## a-InZnO (In:Zn = 2:1), O atom (neighbours Zn at 1.96 Å (which has 4 O), Zn at 1.97 Å (3 O), In at 2.19 Å (6 O), In at 2.41 Å (6 O); 3.52 Å from the defect) at an O vacancy (charge +1; the missing O was bonded to 1 In and 2 Zn; nearest metals Zn at 1.8 Å, In at 2.1 Å, Zn at 2.5 Å, In at 3.5 Å and In at 3.5 Å)
r2SCAN results
remark: a learned potential made the glass; this form is never the stable one in HSE06
s-channel spin population in the atom's projector augmented-wave sphere: 0.004 electrons
p-orbital spin population in the atom's PAW sphere: 0.050 electrons

## amorphous multicomponent oxide with In, Ga and Zn cations in a mole ratio of 1:1:4, O atom (neighbours Zn at 1.93 Å (which has 4 O), Zn at 1.95 Å (4 O), Zn at 1.95 Å (4 O), Zn at 2.31 Å (5 O); 2.36 Å from the defect) with the most spin in its sphere at interstitial H (charge 0; as H on metal; nearest metals Zn at 1.8 Å, Zn at 2.0 Å, In at 2.4 Å, Zn at 2.6 Å and In at 3.0 Å)
HSE06 on r2SCAN geometries results
remark: a learned potential made the glass; the structure isn't a minimum in HSE06; this form is never the stable one in HSE06
s-channel spin population in the atom's projector augmented-wave sphere: 0.005 electrons
p-orbital spin population in the atom's PAW sphere: 0.230 electrons

## amorphous In-Ga oxide (In:Ga = 1:2), Ga atom (neighbours O at 1.85, 1.90, 1.99 and 2.03 Å; nearest metal Ga at 2.73 Å; 1.8 Å from the defect) at an O vacancy (charge +1; the missing O was bonded to 3 Ga; nearest metals Ga at 1.8 Å, Ga at 2.0 Å, Ga at 2.2 Å, In at 3.3 Å and Ga at 3.4 Å)
LAK on r2SCAN geometries results
remark: a learned potential made the glass; this form is never the stable one in HSE06
s-channel spin population in the atom's projector augmented-wave sphere: 0.044 electrons
p-orbital spin population in the atom's PAW sphere: 0.053 electrons
atomic d spin population ρd within the PAW radius: 0.013 electrons

## amorphous InGaZnO4 cooled from the melt at 270 K/ps, In atom (neighbours O at 2.06, 2.11, 2.20, 2.20, 2.44 and 2.45 Å; nearest metal Zn at 2.98 Å; 2.29 Å from the defect) at an O vacancy (charge +1; the missing O was bonded to 1 In, 1 Ga and 2 Zn; nearest metals Ga at 1.8 Å, Zn at 2.1 Å, In at 2.3 Å, Zn at 2.7 Å and Ga at 3.5 Å)
LAK on r2SCAN geometries results
remark: a learned potential made the glass; it may ionize in a larger cell; this form is never the stable one in HSE06
s-channel spin population in the atom's projector augmented-wave sphere: 0.003 electrons
p-orbital spin population in the atom's PAW sphere: 0.004 electrons
atomic d spin population ρd within the PAW radius: 0.001 electrons

## amorphous multicomponent oxide with In, Ga and Zn cations in a mole ratio of 3:1:2, O atom (neighbours Ga at 1.85 Å (which has 4 O), Zn at 1.90 Å (4 O), Zn at 2.00 Å (4 O); 2.37 Å from the defect) at interstitial H (charge 0; as H on metal; nearest metals Zn at 1.9 Å, In at 2.0 Å, Ga at 2.6 Å, In at 2.9 Å and Zn at 3.0 Å)
LAK on r2SCAN geometries results
remark: a learned potential made the glass; the structure isn't a minimum in HSE06; this form is never the stable one in HSE06
s-channel spin population in the atom's projector augmented-wave sphere: 0.003 electrons
p-orbital spin population in the atom's PAW sphere: 0.106 electrons

## amorphous Ga2O3, Ga atom (neighbours O at 1.82, 1.87, 1.87 and 1.89 Å; nearest metal Ga at 2.82 Å; 2.04 Å from the defect) at an O vacancy (charge +1; the missing O was bonded to 3 Ga; nearest metals Ga at 1.9 Å, Ga at 2.0 Å, Ga at 2.2 Å, Ga at 3.1 Å and Ga at 3.3 Å)
r2SCAN results
remark: a learned potential made the glass; this form is never the stable one in HSE06
s-channel spin population in the atom's projector augmented-wave sphere: 0.008 electrons
p-orbital spin population in the atom's PAW sphere: 0.007 electrons
atomic d spin population ρd within the PAW radius: 0.006 electrons

## amorphous In-Ga-Zn oxide (In:Ga:Zn = 1:2:1), Ga atom (neighbours O at 1.89, 1.91, 1.91, 1.93 and 2.08 Å; nearest metal Ga at 2.81 Å; 4.93 Å from the defect) at an O vacancy (charge +1; the missing O was bonded to 1 In, 1 Ga and 1 Zn; nearest metals Ga at 1.9 Å, Zn at 2.3 Å, In at 2.5 Å, Ga at 3.2 Å and Zn at 3.2 Å)
LAK on r2SCAN geometries results
remark: a learned potential made the glass; this form is never the stable one in HSE06
s-channel spin population in the atom's projector augmented-wave sphere: 0.005 electrons
p-orbital spin population in the atom's PAW sphere: 0.004 electrons
atomic d spin population ρd within the PAW radius: 0.001 electrons

## a-InZnO (In:Zn = 1:1), In atom (neighbours O at 2.09, 2.14, 2.14, 2.14 and 2.25 Å; nearest metal In at 2.92 Å; 4.5 Å from the defect) at an O vacancy (charge +1; the missing O was bonded to 3 In; nearest metals In at 1.9 Å, In at 2.1 Å, In at 2.7 Å, Zn at 3.0 Å and Zn at 3.3 Å)
r2SCAN results
remark: a learned potential made the glass; this form is never the stable one in HSE06
s-channel spin population in the atom's projector augmented-wave sphere: -0.001 electrons
p-orbital spin population in the atom's PAW sphere: 0.000 electrons
atomic d spin population ρd within the PAW radius: 0.000 electrons

## amorphous multicomponent oxide with In, Ga and Zn cations in a mole ratio of 5:1:6, Zn atom (neighbours O at 1.90, 1.93 and 1.96 Å; nearest metal Zn at 2.97 Å; 1.92 Å from the defect) with the most spin in its sphere at an O vacancy (charge +1; the missing O was bonded to 4 Zn; nearest metals Zn at 1.8 Å, Zn at 1.8 Å, Zn at 1.9 Å, Zn at 2.1 Å and Ga at 3.4 Å)
LAK on r2SCAN geometries results
remark: a learned potential made the glass; it may ionize in a larger cell; this form is never the stable one in HSE06
s-channel spin population in the atom's projector augmented-wave sphere: 0.032 electrons
p-orbital spin population in the atom's PAW sphere: 0.041 electrons
atomic d spin population ρd within the PAW radius: 0.012 electrons

## amorphous In-Ga-Zn oxide (In:Ga:Zn = 1:1:2), Zn atom (neighbours O at 1.91, 1.98 and 2.05 Å; nearest metal In at 3.00 Å; 2.16 Å from the defect) at an O vacancy holding one H (charge 0; as H on metal; the missing O was bonded to 1 In and 2 Zn; nearest metals In at 1.6 Å, Zn at 2.2 Å, Zn at 2.4 Å, Zn at 3.1 Å and Ga at 3.4 Å)
HSE06 on r2SCAN geometries results
remark: a learned potential made the glass; it may ionize in a larger cell; this form is never the stable one in HSE06
s-channel spin population in the atom's projector augmented-wave sphere: 0.022 electrons
p-orbital spin population in the atom's PAW sphere: 0.021 electrons
atomic d spin population ρd within the PAW radius: 0.010 electrons

## a-GaZnO (Ga:Zn = 1:5), Ga atom (neighbours O at 1.82, 1.83, 1.88 and 1.91 Å; nearest metal Zn at 2.75 Å; 4.31 Å from the defect) at an O vacancy holding one H (charge 0; as H on metal; the missing O was bonded to 2 Ga and 1 Zn; nearest metals Ga at 1.9 Å, Ga at 2.0 Å, Ga at 2.5 Å, Zn at 2.5 Å and Zn at 3.1 Å)
r2SCAN results
remark: a learned potential made the glass; this form is never the stable one in HSE06
s-channel spin population in the atom's projector augmented-wave sphere: -0.002 electrons
p-orbital spin population in the atom's PAW sphere: -0.003 electrons
atomic d spin population ρd within the PAW radius: 0.000 electrons

## amorphous multicomponent oxide with In, Ga and Zn cations in a mole ratio of 10:1:1, In atom (neighbours O at 2.08, 2.08, 2.09, 2.20 and 2.21 Å; nearest metal Zn at 3.02 Å; 4.16 Å from the defect) at an O vacancy (charge +1; the missing O was bonded to 2 Ga and 1 Zn; nearest metals Ga at 1.8 Å, Ga at 1.9 Å, Zn at 2.1 Å, Ga at 3.2 Å and In at 3.5 Å)
r2SCAN results
remark: a learned potential made the glass; it may ionize in a larger cell; this form is never the stable one in HSE06
s-channel spin population in the atom's projector augmented-wave sphere: 0.005 electrons
p-orbital spin population in the atom's PAW sphere: 0.003 electrons
atomic d spin population ρd within the PAW radius: 0.001 electrons

## amorphous In-Ga oxide (In:Ga = 3:1), In atom (neighbours O at 2.11, 2.12, 2.14, 2.19 and 2.20 Å; nearest metal Ga at 2.91 Å; 2.12 Å from the defect) at an O vacancy (charge +1; the missing O was bonded to 1 In and 2 Ga; nearest metals Ga at 1.7 Å, In at 2.1 Å, Ga at 2.1 Å, Ga at 3.2 Å and In at 3.2 Å)
LAK on r2SCAN geometries results
remark: a learned potential made the glass; this form is never the stable one in HSE06
s-channel spin population in the atom's projector augmented-wave sphere: 0.015 electrons
p-orbital spin population in the atom's PAW sphere: 0.030 electrons
atomic d spin population ρd within the PAW radius: 0.018 electrons

## amorphous multicomponent oxide with In, Ga and Zn cations in a mole ratio of 1:3:2, H atom (neighbours Zn at 1.65 Å (which has 3 O), Zn at 1.82 Å (4 O), In at 2.43 Å (5 O); nearest O at 2.50 and 2.65 Å) at an O vacancy holding one H (charge 0; as H on metal; the missing O was bonded to 1 In, 1 Ga and 1 Zn; nearest metals Zn at 1.8 Å, Ga at 1.8 Å, In at 2.5 Å, Ga at 3.1 Å and Zn at 3.2 Å)
LAK on r2SCAN geometries results
remark: a learned potential made the glass; this form is never the stable one in HSE06
s-channel spin population in the atom's projector augmented-wave sphere: 0.029 electrons

## amorphous multicomponent oxide with In, Ga and Zn cations in a mole ratio of 5:1:3, O atom (neighbours Ga at 1.90 Å (which has 4 O), Zn at 1.99 Å (4 O), Zn at 2.14 Å (3 O), In at 2.19 Å (5 O); 3.0 Å from the defect) at an O vacancy (charge +1; the missing O was bonded to 2 In and 2 Zn; nearest metals Zn at 2.0 Å, Zn at 2.0 Å, In at 2.5 Å, In at 2.7 Å and Zn at 2.8 Å)
LAK on r2SCAN geometries results
remark: a learned potential made the glass; it may ionize in a larger cell; this form is never the stable one in HSE06
s-channel spin population in the atom's projector augmented-wave sphere: 0.008 electrons
p-orbital spin population in the atom's PAW sphere: 0.040 electrons

## a-GaZnO (Ga:Zn = 1:2), H atom (neighbours Zn at 1.81 Å (which has 4 O); nearest O at 2.17 and 2.25 Å) with the most spin in its sphere at interstitial H (charge 0; as H on metal; nearest metals Zn at 1.8 Å, Zn at 2.3 Å, Zn at 2.4 Å, Ga at 2.7 Å and Ga at 2.8 Å)
r2SCAN results
remark: a learned potential made the glass; the structure isn't a minimum in HSE06; this form is never the stable one in HSE06
s-channel spin population in the atom's projector augmented-wave sphere: 0.259 electrons

## amorphous multicomponent oxide with In, Ga and Zn cations in a mole ratio of 2:1:2, O atom (neighbours Zn at 1.92 Å (which has 5 O), In at 2.01 Å (4 O), In at 2.02 Å (5 O); 3.02 Å from the defect) at an O vacancy (charge +1; the missing O was bonded to 2 In and 1 Zn; nearest metals In at 2.0 Å, In at 2.1 Å, Zn at 2.3 Å, Zn at 2.9 Å and Ga at 3.6 Å)
r2SCAN results
remark: a learned potential made the glass; it may ionize in a larger cell; this form is never the stable one in HSE06
s-channel spin population in the atom's projector augmented-wave sphere: 0.004 electrons
p-orbital spin population in the atom's PAW sphere: 0.034 electrons

## amorphous Ga-Zn oxide (Ga:Zn = 2:1), Ga atom (neighbours O at 1.82, 1.84 and 1.85 Å; nearest metal Ga at 2.75 Å; 1.92 Å from the defect) with the most spin in its sphere at an O vacancy holding one H (charge 0; as H on metal; the missing O was bonded to 3 Ga; nearest metals Ga at 1.6 Å, Ga at 1.9 Å, Ga at 2.1 Å, Ga at 3.6 Å and Ga at 3.6 Å)
HSE06 on r2SCAN geometries results
remark: a learned potential made the glass; this form is never the stable one in HSE06
s-channel spin population in the atom's projector augmented-wave sphere: 0.070 electrons
p-orbital spin population in the atom's PAW sphere: 0.092 electrons
atomic d spin population ρd within the PAW radius: 0.015 electrons

## amorphous multicomponent oxide with In, Ga and Zn cations in a mole ratio of 2:3:1, Zn atom (neighbours O at 1.96, 1.98, 2.11 and 2.15 Å; nearest metal Ga at 3.11 Å; 2.25 Å from the defect) at an O vacancy (charge +1; the missing O was bonded to 1 In, 1 Ga and 1 Zn; nearest metals In at 1.9 Å, Zn at 2.3 Å, Ga at 2.6 Å, In at 3.0 Å and In at 3.2 Å)
LAK on r2SCAN geometries results
remark: a learned potential made the glass; this form is never the stable one in HSE06
s-channel spin population in the atom's projector augmented-wave sphere: 0.001 electrons
p-orbital spin population in the atom's PAW sphere: 0.001 electrons
atomic d spin population ρd within the PAW radius: 0.005 electrons

## amorphous Ga-Zn oxide (Ga:Zn = 5:1), Zn atom (neighbours O at 1.97, 1.97, 2.01 and 2.13 Å; H at 1.83 Å; nearest metal Ga at 2.85 Å; 1.83 Å from the defect) at interstitial H (charge 0; as H on metal; nearest metals Zn at 1.8 Å, Zn at 2.3 Å, Ga at 2.5 Å, Ga at 2.9 Å and Ga at 3.1 Å)
LAK on r2SCAN geometries results
remark: a learned potential made the glass; this form is never the stable one in HSE06
s-channel spin population in the atom's projector augmented-wave sphere: -0.008 electrons
p-orbital spin population in the atom's PAW sphere: 0.002 electrons
atomic d spin population ρd within the PAW radius: 0.055 electrons

## a-InZnO (In:Zn = 5:1), In atom (neighbours O at 2.04, 2.04, 2.05 and 2.06 Å; H at 2.10 Å; nearest metal Zn at 3.10 Å; 2.1 Å from the defect) at interstitial H (charge 0; as H on metal; nearest metals Zn at 1.7 Å, In at 2.1 Å, In at 3.0 Å, In at 3.1 Å and In at 3.2 Å)
HSE06 on r2SCAN geometries results
remark: a learned potential made the glass; the structure isn't a minimum in HSE06; this form is never the stable one in HSE06
s-channel spin population in the atom's projector augmented-wave sphere: -0.009 electrons
p-orbital spin population in the atom's PAW sphere: -0.007 electrons
atomic d spin population ρd within the PAW radius: 0.009 electrons

## amorphous multicomponent oxide with In, Ga and Zn cations in a mole ratio of 1:3:6, O atom (neighbours Ga at 1.85 Å (which has 4 O), Zn at 1.97 Å (5 O), Zn at 1.99 Å (4 O), Zn at 2.19 Å (5 O); 2.39 Å from the defect) at interstitial H (charge 0; as H on metal; nearest metals Zn at 1.8 Å, Zn at 2.4 Å, Ga at 2.7 Å, Ga at 2.8 Å and In at 3.3 Å)
LAK on r2SCAN geometries results
remark: a learned potential made the glass; the structure isn't a minimum in HSE06; this form is never the stable one in HSE06
s-channel spin population in the atom's projector augmented-wave sphere: 0.006 electrons
p-orbital spin population in the atom's PAW sphere: 0.099 electrons

## amorphous multicomponent oxide with In, Ga and Zn cations in a mole ratio of 4:2:3, In atom (neighbours O at 2.06, 2.10, 2.11, 2.13 and 2.20 Å; nearest metal In at 3.13 Å; 5.08 Å from the defect) at an O vacancy (charge +1; the missing O was bonded to 1 In, 1 Ga and 1 Zn; nearest metals Ga at 1.9 Å, Zn at 2.3 Å, In at 2.6 Å, Zn at 3.0 Å and In at 3.5 Å)
r2SCAN results
remark: a learned potential made the glass; it may ionize in a larger cell; this form is never the stable one in HSE06
s-channel spin population in the atom's projector augmented-wave sphere: 0.002 electrons
p-orbital spin population in the atom's PAW sphere: 0.001 electrons
atomic d spin population ρd within the PAW radius: 0.000 electrons

## a-InZnO (In:Zn = 1:5), Zn atom (neighbours O at 1.95, 1.95, 1.97 and 2.00 Å; nearest metal Zn at 2.77 Å; 2.76 Å from the defect) at interstitial H (charge 0; as H on metal; nearest metals Zn at 1.7 Å, Zn at 1.7 Å, Zn at 2.6 Å, Zn at 2.8 Å and Zn at 2.9 Å)
LAK on r2SCAN geometries results
remark: a learned potential made the glass; this form is never the stable one in HSE06
s-channel spin population in the atom's projector augmented-wave sphere: -0.002 electrons
p-orbital spin population in the atom's PAW sphere: -0.002 electrons
atomic d spin population ρd within the PAW radius: 0.001 electrons

## amorphous multicomponent oxide with In, Ga and Zn cations in a mole ratio of 1:4:1, Zn atom (neighbours O at 1.98, 2.02, 2.07, 2.09 and 2.26 Å; nearest metal Zn at 2.87 Å; 4.93 Å from the defect) at an O vacancy (charge +1; the missing O was bonded to 1 In and 2 Ga; nearest metals In at 1.4 Å, Ga at 1.8 Å, Ga at 3.2 Å, Ga at 3.3 Å and Ga at 3.4 Å)
r2SCAN results
remark: a learned potential made the glass; this form is never the stable one in HSE06
s-channel spin population in the atom's projector augmented-wave sphere: 0.003 electrons
p-orbital spin population in the atom's PAW sphere: 0.003 electrons
atomic d spin population ρd within the PAW radius: 0.002 electrons

## amorphous multicomponent oxide with In, Ga and Zn cations in a mole ratio of 3:1:1, O atom (neighbours Ga at 1.97 Å (which has 5 O), Zn at 1.98 Å (4 O), Zn at 2.10 Å (5 O), In at 2.15 Å (4 O); 3.22 Å from the defect) at an O vacancy holding one H (charge 0; as H on metal; the missing O was bonded to 3 In; nearest metals In at 1.9 Å, In at 2.1 Å, In at 2.5 Å, Zn at 2.6 Å and In at 3.6 Å)
r2SCAN results
remark: a learned potential made the glass; this form is never the stable one in HSE06
s-channel spin population in the atom's projector augmented-wave sphere: 0.004 electrons
p-orbital spin population in the atom's PAW sphere: 0.083 electrons